{"compound": "amorphous SiO2 surface bearing 4.1 OH groups per nm²", "system": "reaction O-H* + SiH2(NEt2)2 → O-SiH2(NEt2)* + HNEt2 (first ligand exchange), 1.45 nm² surface cell", "method": "HSE06-D3(BJ)//r2SCAN+rVV10", "remark": "not checked against measurements; one patch of a glass that a learned potential made", "E_ads before reaction (negative = bound) [eV]": -1.27, "overall reaction energy, from separated reactants to separated products [eV]": -1.24, "reaction energy from separated reactants to separated products, best site found [eV]": -1.40}
{"compound": "Si(100)-(2×1):F with one F on each dimer atom", "system": "etch step (*Ge)2SiF2 + HF(g) → (*Ge)SiF3 + *GeH (HF breaking the Si-Ge back bond; once the site has reacted with 1 F2; Ge in place of three of the site's Si neighbours), 1.18 nm² surface cell", "method": "r2SCAN+rVV10", "remark": "not checked against measurements", "E_ads before reaction (negative = bound) [eV]": -0.37, "reaction energy ΔEr from the isolated reactants to the product [eV]": -1.13}